At the HSE12s level, As₂BaO₈V (100) [C2/m] (12.3-Å-thick slab) shows a magnetic moment per atom of 0.03 μ_B/atom.

At the DFT-r2SCAN level, Co₂NiPt₆ (010) [Fmmm] (5.6-Å-thick slab) shows a magnetic moment per atom of 0.89 μ_B/atom.